According to HSE06, SrPbSn2O6 (strontium lead tin oxide) (Imm2) has a lattice constant a of 5.735 Å, a lattice constant b of 8.052 Å and a lattice constant c of 5.784 Å. According to HSE06, a F dopant on an O site (site 1 of 4) in LaLuNb2O8 (lanthanum lutetium niobium oxide) (P2) (1 out of 16) has a lattice constant a of 5.268 Å, a lattice constant b of 5.350 Å and a lattice constant c of 5.561 Å. According to HSE06, an Ag dopant on a Sn site in Sr3Sn2O7 (strontium tin oxide) (Cmcm) (1 out of 8) has a lattice constant a of 20.38 Å, a lattice constant b of 5.812 Å, a lattice constant c of 5.724 Å, a mean distance from the doped site to its 6 nearest neighbours of 2.065 Å and a change in volume per atom of -0.067 %. According to r2SCAN, Cd substituting for Ga in Ga2SnTe (I-42d) (12.5% Cd) has a lattice constant a of 6.225 Å, a lattice constant c of 12.61 Å, a mean distance from the doped site to its 4 nearest neighbours of 2.802 Å and a change in volume per atom of 1.847 %.